First-principles data

Al4V2MgSi (Pmm2, No. 25) was studied in DFT (PBE), where its total magnetic moment per atom equals 0.0 μB per atom.